aluminum nitride [#186], hydrogen interstitial at an a-type edge dislocation threading along [0001], Burgers vector 1/3⟨11-20⟩, line along [0001], glide plane (1-100), core structure: 4 ring, one defect per 10.0 Å of line by r2SCAN meta-GGA (remark: not checked against measurements) -> (+1/-1) transition level above the bulk valence band maximum for the defect at the dislocation core 2.30 eV, +1/-1 charge-state transition energy in the bulk crystal, away from the dislocation, referenced to the bulk valence band edge 2.61 eV
zinc sulfide [#216], substitutional P on the S site at a perfect screw dislocation, Burgers vector 1/2⟨110⟩, line along ⟨110⟩, core structure: shuffle set, in the middle of a six-membered ring, one defect per 15.2 Å of line by r2SCAN meta-GGA (remark: not checked against measurements) -> (+1/-1) transition level above the bulk valence band maximum for the defect at the dislocation core 0.82 eV, 0/-1 charge-state transition energy in the bulk crystal, away from the dislocation, referenced to the bulk valence band edge 0.46 eV